DFT results

crystal  space group  system  functional  remark  result
SrPbHf2O6  Amm2  Bi_Hf defect, site fraction 1/6  PBEsol  doubtful  net spin magnetic moment per cell 0.500 μ_B; maximum atom-resolved spin moment 0.077 μ_B
Ir2CoNi  I4/mmm  Zn_Ni defect, site fraction 1/8  HSE06  doubtful  net spin magnetic moment per cell 42.53 μ_B